LDA predicts that the (100) surface of Ni7Ge2Si in I4/mmm (7.2 Å film) (remark: doubtful: it includes the strain energy of another functional's geometry) has a γ_surf of 1.88 J/m².
optPBE-vdW predicts that RbScHgBr6 in No. 149 (remark: doubtful) has a directional harmonic mean hole mass ⟨1/m_h*⟩⁻¹ of 3.290 m₀.
PBEsol gives the Ti4IrCo(101) surface in No. 123 (d_slab = 11.5 Å) (remark: doubtful: the cell isn't fully relaxed) a work function Φ of 3.29 eV.
BEEF-vdW predicts that an As-for-Ge substitution (AsGe) in TiRuGe in No. 62 (substitution level 1/8) (remark: doubtful: it includes the strain energy of another functional's geometry) has a substitutional energy of -0.41 eV.
LDA predicts that Na6AsPS8 in Pm (remark: doubtful: it includes the strain energy of another functional's geometry) has an E_f of -0.83 eV atom⁻¹.
LDA predicts that the Rb2HgGeSe4(100) surface in No. 82 (d_slab = 11.6 Å) has an EA of 4.14 eV.
PBEsol gives a film with its surfaces parallel to the (110) planes of SrLa4Ag5 (with a thickness of about 8 Å) an a-axis length of 5.344 angstrom, a unit-cell parameter b of 18.82 angstrom, an average distance from each atom to its closest neighbor of 3.144 angstrom and a vertical distance between the top and bottom atoms of 5.553 angstrom.
PET-OMat-S (machine-learned potential) predicts that a neutral N interstitial in Y3N2 in R-3m (35-atom cell, N-rich) has a formation enthalpy of -2.94 eV.